rSCAN run on orthorhombic TiMo2ReS8 [No. 44] finished: DOS within ~0.4 eV of EF = 0.167 states/eV per atom
PBE run on rhombohedral Ca2Si3C [No. 155] finished: DOS within ~0.4 eV of EF = 0.290 states/eV per atom
PBEsol run on Mn3Cd3O8 [C2/m], +1.5% uniaxial strain along [010] (remark: doubtful) finished: DOS within ~0.4 eV of EF = 0.259 states/eV per atom, DOS spin polarization near EF = 10.85 %
PW91 run on CrSO6 [I4/mmm], at 7.5 GPa finished: DOS within ~0.4 eV of EF = 0.486 states/eV per atom